First-principles data

compound; space group; theory; remark; formation energy [eV/atom]; observed
intermetallic Cu2AuIn4; #12; DFT (PBEsol); -; -0.07; -
Sr4MgZn3; I4/mmm; DFT (PBEsol); -; -0.10; -
NaHSe; #129; r²SCAN+D3(BJ); -; -0.69; NaHSe (II, R-3m): formation enthalpy = -116.3 kJ/mol
intermetallic Ta2Ru5; #166; r2SCAN meta-GGA; -; 0.13; -
intermetallic In9SnBi2; #123; r2SCAN meta-GGA; doubtful: it includes the strain energy of another functional's geometry; 0.06; -
strontium tin sulfide (SrSnS3); #63; DFT-LDA; -; -1.29; -
copper indium selenide (CuInSe2); #12; GAM; doubtful: it includes the strain energy of another functional's geometry; 0.04; CuInSe2 (I-42d): formation enthalpy = -200 kJ/mol
ZrK2F4Br2; #139; DFT-LDA; -; -3.07; -
magnesium copper aluminum telluride (MgCuAlTe3); #8; HSE06 hybrid DFT; -; -0.67; -
La2CuAu3Sn4; P-4m2; r2SCAN meta-GGA; -; -0.63; -
AgLaPt2Al2; P-3m1; AM05; doubtful: it includes the strain energy of another functional's geometry; -0.84; -
Ag4Bi3SbO4S4; I4mm; r2SCAN meta-GGA; -; -0.70; -
Cd4SSe2Te; #123; PET-MAD-S 1.6 (machine-learned potential); -; -0.59; -
intermetallic NbFe2; #227; DFT (PBEsol); -; -0.19; NbFe2 (P63/mmc): formation enthalpy = -14.7 kcal/mol (298 K)
intermetallic BaGa6; #63; DFT (PBEsol); -; -0.30; -
GdCoGe3; I4mm; HSE06 hybrid DFT; -; -0.44; -